| compound | symmetry | system | theory | result |
|---|---|---|---|---|
| La₁₀CuAu | I4/mmm, tetragonal | - | r²SCAN | electronic density of states near the Fermi level (within about 0.4 eV) 1.362 states/eV per atom; highest Γ-point phonon frequency of the simulation cell 104.6 cm-1; E_mix (ref. La₅Au and La₅Cu, both P4/mmm) 3.307 meV/atom |
| ScInZr₂N₄ | Cmmm, orthorhombic | - | MACE-MPA-0 (machine-learned potential) | softest optical mode frequency at q = 0 (negative if unstable) 72.22 cm-1 |
| Ga₅AlP₃Sb₃ | P3m1, trigonal | - | GGA-PBEsol | compression modulus 64 GPa |
| In2Al3P2Sb3 | R3m | on the lattice of In2Al3As2Sb3 | r²SCAN | average nearest-neighbor distance ⟨dNN⟩ 2.589 angstrom; mean P-site bond distance (CN = 4) 2.583 angstrom |
| Ca₄BiTe₂Br | I4/mmm, tetragonal | P = 1 GPa | HSE | relative volume change -2.762 % |
| Rb₂CdF₂Cl₂ | I4/mmm, tetragonal | P = 6 GPa | HSE | softest optical mode frequency at q = 0 (negative if unstable) 59.20 cm-1 |
| Ga4N2PAs | R3m | - | HISS | calculated band-gap energy 0.0 eV |
| AlNi3Pt4 | I4/mmm | - | PET-OMat-S (machine-learned potential) | isotropic shear modulus μ (Hill approximation) 79.98 GPa; Young's modulus E in the Hill approximation 212.5 GPa; highest Γ-point phonon frequency of the simulation cell 284.2 cm-1; Poisson's ratio νH in the Hill approximation 0.329; polycrystalline P-wave velocity 4.558 km s⁻¹; vt (polycrystal) 2.303 km s⁻¹ |